Computed values

Calculations on Li2PdF5 (C2/c) with r2SCAN yield a mass per unit volume of 4.08 g/cm³, an E_compound − E_competing phases of 9 meV per atom and an atomisation energy per atom of 3.80 eV per atom.
Calculations on LiScO2 (I41/amd, no. 141) with r2SCAN yield a mass per unit volume of 3.44 g/cm³, an E_compound − E_competing phases of -67 meV per atom and an atomisation energy per atom of 6.07 eV per atom.
Calculations on CsAlSnSe3 (Cmc21) with PBE yield a mass per unit volume of 4.27 g/cm³, an E_compound − E_competing phases of 5 meV per atom and an atomisation energy per atom of 3.41 eV per atom.
Calculations on Mn3Sb2As (P63/mmc, no. 194) with r2SCAN yield a mass per unit volume of 6.60 g/cm³, an E_compound − E_competing phases of 34 meV per atom, an atomisation energy per atom of 3.21 eV per atom and a DOS at the Fermi level of 0.44 per eV per atom.
Calculations on Lu3Rh2In3Sn (P-6, no. 174) with PBE yield a mass per unit volume of 9.98 g/cm³, an E_compound − E_competing phases of -7 meV per atom, an atomisation energy per atom of 4.45 eV per atom and a DOS at the Fermi level of 0.55 per eV per atom.
Calculations on Sc2Pt2Al (P4/mbm, no. 127) with r2SCAN yield a mass per unit volume of 9.24 g/cm³, an atomisation energy per atom of 5.72 eV per atom and a DOS at the Fermi level of 0.745 per eV per atom.
With r2SCAN, we obtain for VCr2C2 (Cmcm) (no spin) a mass per unit volume of 6.52 g/cm³, an atomisation energy per atom of 5.49 eV per atom and a DOS at the Fermi level of 0.705 per eV per atom.
Calculations on BaPdO3 (P63/mmc, no. 194) with PBE yield a mass per unit volume of 6.35 g/cm³, an E_compound − E_competing phases of -67 meV per atom and an atomisation energy per atom of 4.44 eV per atom.
Calculations on ScTaFe4 (F-43m, no. 216) with r2SCAN yield a mass per unit volume of 8.93 g/cm³, an E_compound − E_competing phases of 9 meV per atom, an atomisation energy per atom of 5.23 eV per atom and a DOS at the Fermi level of 0.59 per eV per atom.
With r2SCAN+U, we obtain for CdBeCrF4 (P4/n, no. 85) a mass per unit volume of 3.44 g/cm³ and an E_compound − E_competing phases of 140 meV per atom.
With r2SCAN, we obtain for Mn(NH3)S (P21/m, no. 11) a mass per unit volume of 2.12 g/cm³, an E_compound − E_competing phases of -7 meV per atom and an atomisation energy per atom of 3.60 eV per atom.
With r2SCAN+rVV10, we obtain for KBi2O3I (P6mm, no. 183) a mass per unit volume of 4.83 g/cm³, an E_compound − E_competing phases of 153 meV per atom and an atomisation energy per atom of 3.60 eV per atom.